Calculated properties

[transition-state theory on HSE06-D3(BJ)//r2SCAN+rVV10] SiOCH model surface of methylated a-SiO2 (2.8 Si-CH3/nm², 1.4 OH/nm²), B2H6 adsorbed, 1.45 nm² cell (remark: not checked against measurements; one patch of a glass that a learned potential made; the slab may have a lower form): Arrhenius Ea for molecular desorption at 250 °C = 0.35 eV, log10 of the rate constant for non-dissociative desorption in s⁻¹ at 150 °C = 10.5, log10 of the rate constant for non-dissociative desorption in s⁻¹ at 250 °C = 11.3, log10 of the rate constant for non-dissociative desorption in s⁻¹ at 350 °C = 11.9, log10 of the rate constant for non-dissociative desorption in s⁻¹ at 450 °C = 12.2
[transition-state theory on optB88-vdW//r2SCAN+rVV10] amorphous Si3N4 with surface densities of 4.3 NH2 and 4.3 NH per nm², tricarbonyl(trimethylenemethane)ruthenium adsorbed on a full inhibitor layer of butylamine (bound by BuNH2 → C4H11N*; 1.7 per nm²), less one molecule per cell,, 1.16 nm² cell (remark: not checked against measurements; one patch of a glass that a learned potential made; the slab has a lower form; with estimated vibrations): Arrhenius Ea for molecular desorption at 250 °C = 0.79 eV, log10 of the rate constant for non-dissociative desorption in s⁻¹ at 150 °C = 8.1, log10 of the rate constant for non-dissociative desorption in s⁻¹ at 250 °C = 10.0, log10 of the rate constant for non-dissociative desorption in s⁻¹ at 350 °C = 11.2